Ca2 Cu1 Ni1 Sn4 (space group Amm2) was studied in r2SCAN meta-GGA, where its field gradient Vzz (Ni) equals -2.10 ×10²¹ V/m², its field gradient's asymmetry (Ni) equals 0.45, its quadrupole coupling size (Ni) equals 8.22 MHz, its highest NQR line (Ni) equals 4.25 MHz, its field gradient Vzz (Cu) equals -1.13 ×10²¹ V/m² and its field gradient's asymmetry (Cu) equals 0.04. Ge1 La4 S2 Sb1 (space group P2/m) was studied in r²SCAN+rVV10, where its field gradient Vzz (Ge) equals 0.89 ×10²¹ V/m², its field gradient's asymmetry (Ge) equals 0.89, its quadrupole coupling size (Ge) equals 4.22 MHz, its highest NQR line (Ge) equals 0.656 MHz, its field gradient Vzz (Sb) equals 2.39 ×10²¹ V/m² and its field gradient's asymmetry (Sb) equals 0.80. Ge1 Ru4 Sc5 (space group P4/mmm) was studied in r2SCAN meta-GGA, where its field gradient Vzz (Ge) equals -3.88 ×10²¹ V/m², its field gradient's asymmetry (Ge) equals 0.00, its quadrupole coupling size (Ge) equals 18.4 MHz and its highest NQR line (Ge) equals 3.06 MHz. Within r2SCAN meta-GGA, ScRu2Si2 (space group I4/mmm) is found to have a field gradient Vzz (Sc) of -4.11 ×10²¹ V/m², a field gradient's asymmetry (Sc) of 0.00, a quadrupole coupling size (Sc) of 21.9 MHz, a highest NQR line (Sc) of 4.69 MHz, a field gradient Vzz (Ru) of 7.51 ×10²¹ V/m² and a field gradient's asymmetry (Ru) of 0.00. Bi2 K3 Pr1 Se6 (space group C2/m) was studied in r²SCAN+rVV10, where its field gradient Vzz (Bi) equals -2.26 ×10²¹ V/m², its field gradient's asymmetry (Bi) equals 0.00, its quadrupole coupling size (Bi) equals 23.0 MHz and its highest NQR line (Bi) equals 3.84 MHz. C15H10BrFO (space group P-1) was studied in r²SCAN+rVV10, where its field gradient Vzz (O) equals -17.3 ×10²¹ V/m², its field gradient's asymmetry (O) equals 0.14, its quadrupole coupling size (O) equals 10.7 MHz, its highest NQR line (O) equals 3.20 MHz, its field gradient Vzz (Br) equals 73.5 ×10²¹ V/m² and its field gradient's asymmetry (Br) equals 0.09. Within r2SCAN meta-GGA, Ca1 Hf2 N4 Zr1 (space group Imma) is found to have a field gradient Vzz (Ca) of 1.05 ×10²¹ V/m², a field gradient's asymmetry (Ca) of 0.10, a quadrupole coupling size (Ca) of 1.03 MHz, a highest NQR line (Ca) of 0.221 MHz, a field gradient Vzz (Zr) of 1.40 ×10²¹ V/m² and a field gradient's asymmetry (Zr) of 0.54. LaMgAu2Zn (space group I-4m2) was studied in r2SCAN meta-GGA, where its field gradient Vzz (La) equals 6.70 ×10²¹ V/m², its field gradient's asymmetry (La) equals 0.00, its quadrupole coupling size (La) equals 33.4 MHz, its highest NQR line (La) equals 7.15 MHz, its field gradient Vzz (Mg) equals -0.95 ×10²¹ V/m² and its field gradient's asymmetry (Mg) equals 0.00. Within r2SCAN meta-GGA, Na1 O4 Pd3 (space group Pm-3n) is found to have a field gradient Vzz (Na) of 0.00 ×10²¹ V/m², a field gradient Vzz (O) of -15.6 ×10²¹ V/m², a field gradient's asymmetry (O) of 0.00, a quadrupole coupling size (O) of 9.63 MHz and a highest NQR line (O) of 2.89 MHz. YMnSi2 (space group Pnma) was studied in r2SCAN meta-GGA, where its field gradient Vzz (Y) equals -1.93 ×10²¹ V/m², its field gradient's asymmetry (Y) equals 0.23, its field gradient Vzz (Mn) equals 2.06 ×10²¹ V/m², its field gradient's asymmetry (Mn) equals 0.81, its quadrupole coupling size (Mn) equals 16.4 MHz and its highest NQR line (Mn) equals 4.49 MHz. Within r²SCAN+U, Ag3 Cr1 O8 P2 (space group C2/m) is found to have a field gradient Vzz (Cr) of 0.92 ×10²¹ V/m², a field gradient's asymmetry (Cr) of 0.60, a quadrupole coupling size (Cr) of 3.32 MHz, a highest NQR line (Cr) of 1.76 MHz, a field gradient Vzz (P) of -0.81 ×10²¹ V/m² and a field gradient's asymmetry (P) of 0.27. Ac3 Cu2 Mn1 O9 (space group P-3m1) was studied in r²SCAN+U, where its field gradient Vzz (Cu) equals -12.3 ×10²¹ V/m², its field gradient's asymmetry (Cu) equals 0.02, its quadrupole coupling size (Cu) equals 65.4 MHz, its highest NQR line (Cu) equals 32.7 MHz, its field gradient Vzz (Mn) equals -1.94 ×10²¹ V/m² and its field gradient's asymmetry (Mn) equals 0.01. Within r2SCAN meta-GGA, TaRh4Zn3 (space group P4/mmm) is found to have a field gradient Vzz (Ta) of -1.20 ×10²¹ V/m², a field gradient's asymmetry (Ta) of 0.00, a quadrupole coupling size (Ta) of 92.3 MHz, a highest NQR line (Ta) of 19.8 MHz, a field gradient Vzz (Rh) of -3.70 ×10²¹ V/m² and a field gradient's asymmetry (Rh) of 0.60. Fe2VS4 (space group Cm) was studied in r2SCAN meta-GGA, where its field gradient Vzz (V) equals -1.73 ×10²¹ V/m², its field gradient's asymmetry (V) equals 0.30, its quadrupole coupling size (V) equals 2.18 MHz and its highest NQR line (V) equals 0.462 MHz. C11H9NO2Se (space group P-1) was studied in r²SCAN+rVV10, where its field gradient Vzz (N) equals -9.74 ×10²¹ V/m², its field gradient's asymmetry (N) equals 0.26, its quadrupole coupling size (N) equals 4.81 MHz, its highest NQR line (N) equals 3.93 MHz, its field gradient Vzz (Se) equals -3.91 ×10²¹ V/m² and its field gradient's asymmetry (Se) equals 0.78. MgTi2Rh5B2 (space group P4/mbm) was studied in r2SCAN meta-GGA, where its field gradient Vzz (Mg) equals 0.05 ×10²¹ V/m², its field gradient's asymmetry (Mg) equals 0.00, its quadrupole coupling size (Mg) equals 0.232 MHz, its highest NQR line (Mg) equals 0.070 MHz, its field gradient Vzz (Ti) equals 1.92 ×10²¹ V/m² and its field gradient's asymmetry (Ti) equals 0.63.